{"compound": "a-InGaO (In:Ga = 1:1)", "system": "O atom (bonded to 2 In and 1 Ga at 1.80 to 2.17 Å), undefected host, quenched structure no. 5", "method": "HSE06 on r²SCAN geometries", "remark": "such values missed their lab check; a learned potential made the glass", "quadrupole coupling C_Q of ¹⁷O [MHz]": 4.59}
{"compound": "amorphous mixed oxide of indium, gallium and zinc in the atomic proportions 1:3:6", "system": "O atom (of a hydroxyl; neighbours Zn at 1.95 Å (which has 4 O), Zn at 2.02 Å (4 O), Zn at 2.30 Å (5 O); H at 0.974 Å; 0.97 Å from the defect) at interstitial H (charge -1; as a hydroxyl; nearest metals Zn at 2.6 Å, Zn at 2.6 Å, Zn at 2.6 Å, Ga at 2.7 Å and Zn at 2.7 Å)", "method": "r2SCAN", "remark": "such values missed their lab check; a learned potential made the glass; metals trap two of the electrons, and in HSE06 such forms are almost never as stable as charge +1; includes a lasting rearrangement of the glass", "quadrupole coupling C_Q of ¹⁷O [MHz]": -5.08, "field-gradient asymmetry η": 0.65}